Relaxed structures from a DFT study of Ca at the Σ3 (112)[1-10] symmetric tilt grain boundary in bcc Mo

They can include metastable forms and reference structures, such as a clean host or a free molecule. Learned potentials proposed many of the starting structures, and made any amorphous part.

A periodic cell (1 Ca and 119 Mo atoms), relaxed in r2SCAN with the first 18 atoms held:
120
Lattice="8.9117 0 0 4.4559 8.186 0 0 0 25.8702" pbc="T T T"
Mo 2.228 0.467 0
Mo 6.684 0.467 0
Mo 2.228 3.196 0
Mo 6.684 3.196 0
Mo 6.684 5.924 0
Mo 11.14 5.924 0
Mo 4.456 2.271 1.358
Mo 8.912 2.271 1.358
Mo 4.456 5 1.358
Mo 8.912 5 1.358
Mo 4.456 7.728 1.358
Mo 8.912 7.728 1.358
Mo 4.456 2.271 24.513
Mo 8.912 2.271 24.513
Mo 4.456 5 24.513
Mo 8.912 5 24.513
Mo 4.456 7.728 24.513
Mo 8.912 7.728 24.513
Mo 2.228 1.373 2.607
Mo 6.684 1.373 2.608
Mo 6.683 4.101 2.604
Mo 11.138 4.101 2.605
Mo 6.683 6.831 2.604
Mo 11.139 6.831 2.604
Mo 4.454 0.45 3.89
Mo 8.909 0.447 3.895
Mo 4.454 3.178 3.891
Mo 8.909 3.182 3.889
Mo 4.453 5.904 3.889
Mo 8.909 5.905 3.892
Mo 2.222 2.274 5.166
Mo 6.681 2.274 5.166
Mo 6.675 5.01 5.167
Mo 11.141 5.01 5.166
Mo 6.68 7.732 5.172
Mo 11.136 7.732 5.173
Mo 8.908 1.376 6.444
Mo 4.451 1.367 6.46
Mo 4.452 4.094 6.465
Mo 8.908 4.094 6.458
Mo 4.453 6.835 6.471
Mo 8.908 6.826 6.45
Mo 2.233 0.465 7.742
Mo 6.671 0.466 7.742
Mo 2.215 3.203 7.73
Mo 6.689 3.202 7.73
Mo 6.687 5.914 7.742
Mo 11.129 5.914 7.742
Mo 4.45 2.283 9.034
Mo 8.906 2.282 9.028
Mo 4.45 5.006 9.026
Mo 8.906 5.031 9.012
Mo 4.449 7.722 8.979
Mo 8.906 7.725 9.021
Mo 2.281 1.392 10.28
Mo 6.614 1.392 10.281
Mo 6.678 4.089 10.303
Mo 11.13 4.088 10.304
Mo 6.667 6.814 10.319
Mo 11.139 6.814 10.321
Mo 4.446 0.478 11.567
Mo 4.446 3.232 11.578
Mo 8.901 3.33 11.564
Mo 4.447 5.842 11.568
Mo 8.901 5.919 11.55
Ca 8.903 0.53 11.679
Mo 2.253 2.274 12.962
Mo 6.637 2.274 12.96
Mo 6.671 4.985 12.962
Mo 11.127 4.986 12.962
Mo 6.795 7.677 12.999
Mo 11.006 7.678 12.997
Mo 4.445 0.431 14.322
Mo 8.901 3.137 14.291
Mo 4.444 3.162 14.296
Mo 4.444 5.921 14.293
Mo 8.901 5.865 14.314
Mo 8.901 0.421 14.412
Mo 2.229 1.343 15.577
Mo 6.664 1.343 15.577
Mo 2.22 4.068 15.569
Mo 6.673 4.068 15.567
Mo 6.688 6.78 15.574
Mo 11.117 6.781 15.574
Mo 4.449 2.261 16.845
Mo 4.449 4.989 16.847
Mo 4.449 7.724 16.838
Mo 8.905 2.275 16.857
Mo 8.905 4.981 16.854
Mo 8.905 7.712 16.857
Mo 2.223 0.444 18.132
Mo 6.677 0.444 18.132
Mo 2.224 3.172 18.132
Mo 6.677 3.171 18.132
Mo 6.673 5.902 18.128
Mo 11.14 5.902 18.129
Mo 8.907 1.348 19.415
Mo 4.451 1.352 19.418
Mo 4.451 4.079 19.414
Mo 8.906 4.083 19.417
Mo 4.451 6.807 19.424
Mo 8.907 6.806 19.417
Mo 2.223 2.262 20.704
Mo 6.679 2.262 20.704
Mo 6.681 4.989 20.707
Mo 11.134 4.989 20.707
Mo 6.679 7.718 20.707
Mo 11.135 7.718 20.707
Mo 4.452 0.44 21.98
Mo 8.908 0.443 21.983
Mo 4.453 3.168 21.981
Mo 8.908 3.166 21.98
Mo 4.453 5.897 21.978
Mo 8.908 5.898 21.981
Mo 2.227 1.368 23.266
Mo 6.683 1.368 23.266
Mo 6.683 4.096 23.264
Mo 11.139 4.097 23.264
Mo 6.682 6.826 23.264
Mo 11.139 6.825 23.264

A periodic cell (1 Ca and 119 Mo atoms), relaxed in r2SCAN with the first 18 atoms held:
120
Lattice="8.9117 0 0 4.4559 8.186 0 0 0 25.8702" pbc="T T T"
Mo 2.228 0.467 0
Mo 6.684 0.467 0
Mo 2.228 3.196 0
Mo 6.684 3.196 0
Mo 6.684 5.924 0
Mo 11.14 5.924 0
Mo 4.456 2.271 1.358
Mo 8.912 2.271 1.358
Mo 4.456 5 1.358
Mo 8.912 5 1.358
Mo 4.456 7.728 1.358
Mo 8.912 7.728 1.358
Mo 4.456 2.271 24.513
Mo 8.912 2.271 24.513
Mo 4.456 5 24.513
Mo 8.912 5 24.513
Mo 4.456 7.728 24.513
Mo 8.912 7.728 24.513
Mo 2.227 1.371 2.606
Mo 6.683 1.37 2.607
Mo 6.682 4.099 2.605
Mo 11.139 4.099 2.606
Mo 6.683 6.829 2.607
Mo 11.139 6.829 2.605
Mo 4.454 0.447 3.889
Mo 8.908 0.446 3.888
Mo 4.454 3.173 3.89
Mo 8.91 3.173 3.889
Mo 4.452 5.901 3.889
Mo 8.909 5.901 3.887
Mo 2.223 2.263 5.168
Mo 6.679 2.269 5.167
Mo 6.679 4.994 5.167
Mo 11.135 5 5.165
Mo 6.679 7.721 5.165
Mo 11.135 7.725 5.168
Mo 4.451 1.362 6.457
Mo 8.908 1.362 6.457
Mo 4.451 4.09 6.452
Mo 8.908 4.09 6.452
Mo 4.458 6.825 6.451
Mo 8.901 6.824 6.45
Mo 6.679 0.452 7.736
Mo 2.223 3.19 7.731
Mo 6.679 3.18 7.747
Mo 11.135 5.911 7.738
Mo 2.224 0.459 7.753
Mo 6.679 5.907 7.752
Mo 4.458 2.278 9.019
Mo 8.895 2.278 9.019
Mo 4.44 5.014 9.004
Mo 8.914 5.013 9.003
Mo 4.441 7.727 9.022
Mo 8.913 7.727 9.021
Mo 2.218 1.335 10.249
Mo 6.675 1.33 10.307
Mo 6.674 4.071 10.32
Mo 11.13 4.082 10.29
Mo 6.675 6.79 10.312
Mo 11.13 6.811 10.296
Mo 4.508 3.211 11.534
Mo 8.837 3.213 11.533
Mo 4.452 0.431 11.565
Mo 8.894 0.431 11.564
Mo 4.436 5.908 11.561
Mo 8.909 5.909 11.562
Ca 2.216 2.223 12.936
Mo 6.671 2.238 12.937
Mo 6.671 4.996 12.938
Mo 11.126 5.096 12.937
Mo 6.67 7.581 12.938
Mo 11.128 7.715 12.938
Mo 4.45 0.425 14.307
Mo 8.894 0.425 14.308
Mo 4.506 3.205 14.338
Mo 8.837 3.204 14.337
Mo 4.435 5.901 14.309
Mo 8.908 5.903 14.308
Mo 2.217 1.331 15.623
Mo 6.673 1.326 15.566
Mo 6.674 4.066 15.552
Mo 11.129 4.078 15.582
Mo 6.673 6.786 15.56
Mo 11.13 6.807 15.576
Mo 4.457 2.273 16.853
Mo 8.895 2.273 16.853
Mo 4.439 5.009 16.868
Mo 8.914 5.009 16.869
Mo 4.441 7.723 16.851
Mo 8.912 7.723 16.85
Mo 6.677 0.447 18.135
Mo 2.223 0.455 18.118
Mo 2.223 3.185 18.14
Mo 6.678 3.176 18.124
Mo 6.678 5.903 18.12
Mo 11.134 5.906 18.133
Mo 4.45 1.359 19.415
Mo 8.908 1.359 19.415
Mo 4.45 4.086 19.419
Mo 8.907 4.087 19.42
Mo 4.457 6.822 19.421
Mo 8.9 6.822 19.42
Mo 2.224 2.262 20.703
Mo 6.68 2.268 20.705
Mo 6.68 4.993 20.705
Mo 11.135 4.998 20.707
Mo 6.679 7.719 20.707
Mo 11.135 7.723 20.704
Mo 4.454 0.444 21.982
Mo 8.908 0.444 21.983
Mo 4.453 3.171 21.981
Mo 8.909 3.171 21.982
Mo 4.453 5.899 21.983
Mo 8.908 5.899 21.984
Mo 2.227 1.369 23.265
Mo 6.683 1.368 23.264
Mo 6.683 4.098 23.266
Mo 11.139 4.097 23.265
Mo 6.683 6.828 23.264
Mo 11.139 6.827 23.266

A periodic cell (1 Ca and 119 Mo atoms), relaxed in r2SCAN with the first 18 atoms held:
120
Lattice="8.9117 0 0 4.4559 8.186 0 0 0 25.8702" pbc="T T T"
Mo 2.228 0.467 0
Mo 6.684 0.467 0
Mo 2.228 3.196 0
Mo 6.684 3.196 0
Mo 6.684 5.924 0
Mo 11.14 5.924 0
Mo 4.456 2.271 1.358
Mo 8.912 2.271 1.358
Mo 4.456 5 1.358
Mo 8.912 5 1.358
Mo 4.456 7.728 1.358
Mo 8.912 7.728 1.358
Mo 4.456 2.271 24.513
Mo 8.912 2.271 24.513
Mo 4.456 5 24.513
Mo 8.912 5 24.513
Mo 4.456 7.728 24.513
Mo 8.912 7.728 24.513
Mo 2.227 1.363 2.611
Mo 6.684 1.369 2.606
Mo 6.684 4.096 2.607
Mo 11.139 4.1 2.606
Mo 6.683 6.821 2.605
Mo 11.139 6.825 2.61
Mo 4.453 0.441 3.895
Mo 8.911 0.441 3.894
Mo 4.453 3.169 3.889
Mo 8.911 3.17 3.889
Mo 4.46 5.903 3.89
Mo 8.904 5.903 3.889
Mo 2.224 2.266 5.154
Mo 6.68 2.257 5.176
Mo 6.68 4.984 5.181
Mo 11.136 4.986 5.167
Mo 6.681 7.724 5.187
Mo 11.136 7.716 5.167
Mo 4.444 4.088 6.445
Mo 8.917 4.088 6.446
Mo 4.463 1.354 6.456
Mo 8.898 1.354 6.457
Mo 4.443 6.799 6.454
Mo 8.918 6.799 6.454
Mo 2.224 0.418 7.676
Mo 6.68 0.416 7.745
Mo 2.224 3.172 7.742
Mo 11.136 5.905 7.74
Mo 6.68 3.167 7.761
Mo 6.68 5.886 7.751
Mo 4.519 2.285 9
Mo 8.836 2.285 9.001
Mo 4.447 4.987 9.025
Mo 8.909 4.987 9.025
Mo 4.442 7.704 9.033
Mo 8.913 7.705 9.032
Mo 6.675 1.337 10.324
Mo 6.676 4.086 10.34
Mo 11.132 4.13 10.312
Mo 6.676 6.71 10.326
Mo 11.131 6.764 10.315
Ca 2.219 1.323 10.351
Mo 4.521 0.403 11.633
Mo 8.827 0.402 11.631
Mo 4.459 3.186 11.589
Mo 8.89 3.185 11.589
Mo 4.449 5.895 11.595
Mo 8.899 5.897 11.594
Mo 11.129 7.718 12.925
Mo 2.217 2.3 13.023
Mo 6.673 2.279 12.965
Mo 6.672 4.987 12.97
Mo 11.127 4.99 12.952
Mo 6.671 7.703 12.981
Mo 4.441 0.475 14.329
Mo 8.904 0.476 14.329
Mo 4.447 3.2 14.32
Mo 8.898 3.202 14.321
Mo 4.439 5.925 14.311
Mo 8.906 5.925 14.311
Mo 2.219 1.368 15.581
Mo 6.674 1.362 15.559
Mo 6.674 4.094 15.566
Mo 11.131 4.101 15.574
Mo 6.675 6.828 15.56
Mo 11.13 6.826 15.563
Mo 4.449 7.75 16.849
Mo 8.905 7.75 16.849
Mo 4.45 2.295 16.853
Mo 8.905 2.296 16.854
Mo 4.45 5.024 16.851
Mo 8.904 5.023 16.85
Mo 2.223 0.467 18.126
Mo 6.678 0.466 18.126
Mo 2.222 3.196 18.131
Mo 6.678 3.194 18.127
Mo 6.678 5.924 18.127
Mo 11.134 5.924 18.13
Mo 4.451 1.371 19.418
Mo 8.906 1.371 19.418
Mo 4.452 4.102 19.417
Mo 8.906 4.103 19.417
Mo 4.451 6.829 19.417
Mo 8.907 6.829 19.416
Mo 2.224 2.277 20.703
Mo 6.679 2.277 20.703
Mo 6.68 5.005 20.703
Mo 11.135 5.006 20.704
Mo 6.679 7.734 20.704
Mo 11.135 7.734 20.703
Mo 4.452 0.451 21.98
Mo 8.909 0.452 21.98
Mo 4.453 3.18 21.98
Mo 8.909 3.18 21.98
Mo 4.453 5.909 21.979
Mo 8.909 5.909 21.98
Mo 2.227 1.374 23.265
Mo 6.683 1.374 23.264
Mo 6.683 4.102 23.264
Mo 11.139 4.103 23.264
Mo 6.683 6.83 23.264
Mo 11.139 6.831 23.264

A slab (1 Ca and 120 Mo atoms), relaxed in r2SCAN with the first 18 atoms held:
121
Lattice="8.9117 0 0 4.4559 8.186 0 0 0 37.14" pbc="T T F"
Mo 4.454 2.361 16.59
Mo 8.91 2.361 16.59
Mo 4.454 5.09 16.59
Mo 8.91 5.09 16.59
Mo 4.454 7.818 16.59
Mo 8.91 7.818 16.59
Mo 2.226 0.507 17.919
Mo 6.682 0.507 17.919
Mo 2.226 3.236 17.919
Mo 6.682 3.236 17.919
Mo 6.682 5.965 17.919
Mo 11.138 5.965 17.919
Mo 4.454 2.205 19.281
Mo 8.91 2.205 19.281
Mo 4.454 4.934 19.281
Mo 8.91 4.934 19.281
Mo 4.454 7.663 19.281
Mo 8.91 7.663 19.281
Ca 2.223 2.492 4.591
Mo 4.444 0.503 6.489
Mo 8.914 0.5 6.49
Mo 4.504 3.204 6.518
Mo 8.852 3.203 6.519
Mo 4.452 5.933 6.493
Mo 8.905 5.935 6.493
Mo 2.223 1.406 7.58
Mo 6.678 1.382 7.594
Mo 6.679 4.146 7.613
Mo 11.134 4.135 7.553
Mo 6.679 6.863 7.585
Mo 11.134 6.856 7.58
Mo 4.455 2.383 8.896
Mo 8.907 2.383 8.896
Mo 4.449 5.122 8.881
Mo 8.912 5.122 8.882
Mo 4.451 7.837 8.886
Mo 8.911 7.837 8.887
Mo 2.225 0.541 10.157
Mo 6.681 0.534 10.16
Mo 2.225 3.275 10.16
Mo 6.681 3.269 10.169
Mo 6.681 6.002 10.164
Mo 11.137 5.997 10.157
Mo 4.452 1.451 11.483
Mo 8.91 1.451 11.483
Mo 4.452 4.181 11.487
Mo 8.911 4.181 11.487
Mo 4.452 6.908 11.48
Mo 8.911 6.908 11.48
Mo 2.225 2.343 12.748
Mo 6.681 2.341 12.752
Mo 6.681 5.071 12.752
Mo 11.137 5.073 12.751
Mo 6.681 7.8 12.752
Mo 11.137 7.801 12.751
Mo 4.453 0.535 14.035
Mo 8.91 0.535 14.034
Mo 4.453 3.264 14.036
Mo 8.911 3.265 14.036
Mo 4.453 5.993 14.039
Mo 8.91 5.993 14.04
Mo 2.226 1.45 15.313
Mo 6.682 1.451 15.313
Mo 6.682 4.179 15.313
Mo 11.138 4.177 15.312
Mo 6.682 6.908 15.313
Mo 11.138 6.908 15.313
Mo 2.227 1.326 20.534
Mo 6.683 1.326 20.534
Mo 2.227 4.055 20.534
Mo 6.683 4.055 20.534
Mo 6.683 6.784 20.534
Mo 11.138 6.784 20.534
Mo 4.455 0.399 21.833
Mo 8.911 0.399 21.833
Mo 4.455 3.128 21.832
Mo 8.911 3.128 21.832
Mo 4.455 5.856 21.832
Mo 8.911 5.856 21.832
Mo 2.228 2.228 23.104
Mo 6.684 2.228 23.104
Mo 6.684 4.957 23.104
Mo 11.14 4.957 23.104
Mo 6.684 7.685 23.104
Mo 11.139 7.685 23.104
Mo 4.456 1.305 24.398
Mo 8.912 1.305 24.397
Mo 4.456 4.034 24.397
Mo 8.912 4.034 24.398
Mo 4.456 6.762 24.397
Mo 8.912 6.762 24.397
Mo 2.228 0.41 25.661
Mo 6.684 0.41 25.661
Mo 2.228 3.139 25.661
Mo 6.684 3.139 25.661
Mo 6.684 5.867 25.661
Mo 11.14 5.867 25.661
Mo 4.456 2.237 26.989
Mo 8.912 2.237 26.989
Mo 4.456 4.966 26.988
Mo 8.912 4.966 26.988
Mo 4.456 7.694 26.989
Mo 8.912 7.694 26.989
Mo 2.229 1.354 28.266
Mo 6.684 1.354 28.266
Mo 2.229 4.083 28.266
Mo 6.684 4.083 28.266
Mo 6.684 6.811 28.266
Mo 11.14 6.811 28.266
Mo 4.456 0.37 29.558
Mo 8.912 0.37 29.558
Mo 4.456 3.099 29.558
Mo 8.912 3.099 29.558
Mo 4.456 5.827 29.558
Mo 8.912 5.827 29.558
Mo 2.229 2.175 30.636
Mo 6.685 2.175 30.636
Mo 6.685 4.904 30.636
Mo 11.14 4.904 30.635
Mo 6.685 7.633 30.636
Mo 11.14 7.633 30.636

A slab (1 Ca and 120 Mo atoms), relaxed in r2SCAN with the first 18 atoms held:
121
Lattice="8.9117 0 0 4.4559 8.186 0 0 0 37.14" pbc="T T F"
Mo 4.454 2.361 16.59
Mo 8.91 2.361 16.59
Mo 4.454 5.09 16.59
Mo 8.91 5.09 16.59
Mo 4.454 7.818 16.59
Mo 8.91 7.818 16.59
Mo 2.226 0.507 17.919
Mo 6.682 0.507 17.919
Mo 2.226 3.236 17.919
Mo 6.682 3.236 17.919
Mo 6.682 5.965 17.919
Mo 11.138 5.965 17.919
Mo 4.454 2.205 19.281
Mo 8.91 2.205 19.281
Mo 4.454 4.934 19.281
Mo 8.91 4.934 19.281
Mo 4.454 7.663 19.281
Mo 8.91 7.663 19.281
Mo 4.452 0.483 6.511
Mo 8.908 0.483 6.511
Mo 4.452 3.211 6.511
Mo 8.908 3.212 6.511
Mo 4.452 5.94 6.511
Mo 8.908 5.94 6.511
Mo 2.224 1.407 7.586
Mo 6.68 1.407 7.586
Mo 6.68 4.136 7.586
Mo 11.136 4.136 7.586
Mo 6.68 6.865 7.586
Mo 11.136 6.865 7.586
Mo 4.454 2.393 8.879
Mo 8.91 2.393 8.879
Mo 4.454 5.121 8.879
Mo 8.91 5.121 8.879
Mo 4.454 7.85 8.879
Mo 8.91 7.85 8.879
Mo 2.226 0.547 10.158
Mo 6.682 0.547 10.158
Mo 2.226 3.276 10.158
Mo 6.682 3.276 10.158
Mo 6.682 6.004 10.158
Mo 11.138 6.004 10.158
Mo 4.454 1.451 11.486
Mo 8.91 1.451 11.486
Mo 4.454 4.179 11.486
Mo 8.91 4.179 11.486
Mo 4.454 6.908 11.486
Mo 8.91 6.908 11.486
Mo 2.226 2.342 12.752
Mo 6.682 2.342 12.752
Mo 6.682 5.07 12.752
Mo 11.138 5.07 12.752
Mo 6.682 7.799 12.752
Mo 11.138 7.799 12.752
Mo 4.454 0.536 14.034
Mo 8.91 0.536 14.034
Mo 4.454 3.265 14.034
Mo 8.91 3.265 14.034
Mo 4.454 5.994 14.034
Mo 8.91 5.994 14.034
Mo 2.226 1.452 15.311
Mo 6.682 1.452 15.311
Mo 6.682 4.18 15.311
Mo 11.138 4.18 15.311
Mo 6.682 6.909 15.311
Mo 11.138 6.909 15.311
Mo 2.226 1.326 20.531
Mo 6.682 1.325 20.532
Mo 2.226 4.053 20.532
Mo 6.682 4.053 20.532
Mo 6.682 6.783 20.533
Mo 11.139 6.783 20.533
Mo 4.454 0.397 21.829
Mo 8.91 0.397 21.829
Mo 4.454 3.125 21.829
Mo 8.91 3.124 21.829
Mo 4.454 5.853 21.829
Mo 8.91 5.852 21.83
Mo 2.226 2.225 23.102
Mo 6.683 2.226 23.103
Mo 6.683 4.955 23.101
Mo 11.137 4.954 23.101
Mo 6.682 7.682 23.097
Mo 11.138 7.682 23.097
Mo 4.454 1.305 24.398
Mo 8.91 1.303 24.397
Mo 4.455 4.03 24.397
Mo 8.911 4.032 24.401
Mo 4.455 6.761 24.396
Mo 8.91 6.762 24.397
Mo 2.228 0.407 25.666
Mo 6.681 0.407 25.666
Mo 2.225 3.136 25.662
Mo 6.683 3.136 25.662
Mo 6.684 5.866 25.658
Mo 11.137 5.866 25.658
Mo 4.454 2.22 26.984
Mo 8.909 2.227 26.987
Mo 4.454 4.956 26.975
Mo 8.909 4.961 26.985
Mo 4.454 7.689 26.981
Mo 8.909 7.683 26.987
Mo 2.228 4.068 28.246
Mo 6.679 4.068 28.246
Mo 2.228 1.337 28.257
Mo 6.679 1.337 28.257
Mo 6.685 6.808 28.261
Mo 11.134 6.808 28.261
Mo 4.452 3.069 29.548
Mo 4.453 5.833 29.53
Mo 4.452 0.356 29.563
Mo 8.909 0.363 29.557
Mo 8.908 3.092 29.563
Mo 8.908 5.822 29.587
Mo 6.627 4.891 30.625
Mo 11.189 4.891 30.626
Mo 2.218 2.19 30.656
Mo 6.689 2.189 30.655
Mo 6.679 7.621 30.651
Mo 11.139 7.619 30.652
Ca 8.906 4.183 32.554

A slab (1 Ca and 119 Mo atoms), relaxed in r2SCAN with the first 18 atoms held:
120
Lattice="8.9117 0 0 4.4559 8.186 0 0 0 37.14" pbc="T T F"
Mo 4.454 2.361 16.59
Mo 8.91 2.361 16.59
Mo 4.454 5.09 16.59
Mo 8.91 5.09 16.59
Mo 4.454 7.818 16.59
Mo 8.91 7.818 16.59
Mo 2.226 0.507 17.919
Mo 6.682 0.507 17.919
Mo 2.226 3.236 17.919
Mo 6.682 3.236 17.919
Mo 6.682 5.965 17.919
Mo 11.138 5.965 17.919
Mo 4.454 2.205 19.281
Mo 8.91 2.205 19.281
Mo 4.454 4.934 19.281
Mo 8.91 4.934 19.281
Mo 4.454 7.663 19.281
Mo 8.91 7.663 19.281
Ca 8.907 0.434 5.631
Mo 4.454 0.467 6.519
Mo 4.45 3.166 6.525
Mo 8.907 3.405 6.52
Mo 4.452 5.738 6.532
Mo 8.907 6.021 6.526
Mo 2.276 1.444 7.636
Mo 6.628 1.445 7.636
Mo 6.721 4.156 7.611
Mo 11.095 4.155 7.611
Mo 6.622 6.88 7.588
Mo 11.194 6.879 7.588
Mo 8.909 2.355 8.812
Mo 4.452 7.854 8.84
Mo 4.453 2.377 8.903
Mo 4.454 5.079 8.885
Mo 8.909 5.157 8.906
Mo 8.91 7.833 8.896
Mo 2.219 0.546 10.165
Mo 6.689 0.546 10.165
Mo 2.207 3.278 10.181
Mo 6.7 3.278 10.183
Mo 6.68 6.003 10.165
Mo 11.139 6.003 10.165
Mo 4.454 1.443 11.486
Mo 8.91 1.45 11.474
Mo 4.454 4.174 11.487
Mo 8.91 4.171 11.474
Mo 4.454 6.913 11.452
Mo 8.91 6.91 11.5
Mo 6.678 7.802 12.746
Mo 11.142 7.803 12.745
Mo 2.221 2.343 12.756
Mo 6.687 2.344 12.755
Mo 6.676 5.081 12.759
Mo 11.144 5.081 12.759
Mo 4.454 0.538 14.037
Mo 8.909 0.528 14.029
Mo 4.454 3.264 14.035
Mo 8.911 3.265 14.032
Mo 4.454 5.992 14.038
Mo 8.91 5.992 14.031
Mo 2.225 1.451 15.312
Mo 6.684 1.451 15.312
Mo 6.682 4.181 15.315
Mo 11.138 4.18 15.314
Mo 6.683 6.911 15.316
Mo 11.137 6.91 15.316
Mo 2.227 1.325 20.534
Mo 6.683 1.325 20.533
Mo 2.227 4.054 20.534
Mo 6.682 4.054 20.534
Mo 6.683 6.783 20.534
Mo 11.138 6.783 20.534
Mo 4.455 0.398 21.832
Mo 8.911 0.398 21.832
Mo 4.455 3.127 21.832
Mo 8.911 3.126 21.832
Mo 4.456 5.855 21.832
Mo 8.911 5.856 21.832
Mo 2.228 2.227 23.103
Mo 6.684 2.227 23.103
Mo 6.684 4.956 23.103
Mo 11.139 4.956 23.103
Mo 6.684 7.684 23.104
Mo 11.14 7.684 23.103
Mo 4.456 1.304 24.397
Mo 8.912 1.304 24.397
Mo 4.456 4.033 24.397
Mo 8.912 4.033 24.397
Mo 4.456 6.761 24.397
Mo 8.912 6.761 24.397
Mo 2.228 0.409 25.66
Mo 6.684 0.409 25.66
Mo 2.228 3.137 25.66
Mo 6.684 3.137 25.66
Mo 6.684 5.866 25.661
Mo 11.14 5.866 25.661
Mo 4.456 2.236 26.988
Mo 8.912 2.236 26.988
Mo 4.456 4.964 26.988
Mo 8.912 4.964 26.988
Mo 4.456 7.693 26.988
Mo 8.912 7.693 26.988
Mo 2.229 1.353 28.266
Mo 6.684 1.353 28.266
Mo 2.229 4.081 28.266
Mo 6.684 4.081 28.266
Mo 6.684 6.81 28.266
Mo 11.14 6.81 28.266
Mo 4.456 0.369 29.558
Mo 8.912 0.369 29.558
Mo 4.456 3.097 29.558
Mo 8.912 3.097 29.558
Mo 4.456 5.826 29.558
Mo 8.912 5.826 29.558
Mo 2.229 2.174 30.635
Mo 6.685 2.174 30.635
Mo 6.685 4.902 30.635
Mo 11.141 4.902 30.635
Mo 6.685 7.631 30.635
Mo 11.14 7.631 30.635
